Simulation summary

Compound & Symmetry & System & Method & Result & experiment \\
\hline
zinc-blende AlP & F-43m & - & PBEsol & mean high-frequency relative permittivity 8.326; long-wavelength refractive index n$_∞$ averaged over polarisation directions 2.885; n$_e$ − n$_o$ 0.000 & electronic permittivity = 7.54, refractive index = 3 (zincblende, at 500 nm) \\
Cu$_2$GeO$_4$ & I$\bar{4}$2m, #121 & - & r²SCAN & electronic DOS in a window of about ±0.2 eV centered on the Fermi energy 0.394 states/eV per atom & - \\
CMoSnZr & Pmm2, #25 & - & PBEsol & V/N 18.6 Å3/atom & - \\
CdGa$_2$GeO$_8$Zn$_2$ & Cm, #8 & -0.5% strain applied along the [010] axis & PBE & ΔE vs. the undeformed cell 0.151 meV/atom; axial stress under uniaxial loading (tensile positive) -0.703 GPa & - \\
S$_2$Se$_2$VW & P3m1, #156 & - & PBE & total magnetic moment per atom 0.13 μB per atom & - \\
S$_5$SeSn$_3$ & Cm, #8 & +0.75% [100]/[010] shear strain & PBE+D3(BJ) & mean NN distance 2.590 Å; smallest first-neighbour distance of tin 2.564 Å; maximum distance from Sn to its first-shell neighbors 2.701 Å & - \\
ordered Rb$_{0.5}$Li$_{0.5}$BiO$_3$ & R32, #155 & - & SevenNet-0+D3(BJ) (machine-learned potential) & lowest ω$_{opt}$(Γ) (< 0 if imaginary) -210.8 cm-1 & - \\
CoCu & P6$_3$/mmc, #194 & - & PBEsol & electronic DOS in a window of about ±0.2 eV centered on the Fermi energy 1.007 states/eV per atom; average electron speed at the Fermi level 3.287 10⁵ m/s; spin polarisation in the vicinity of the Fermi level -67.59 %; highest spin magnetic moment among all atomic sites 1.711 μB & - \\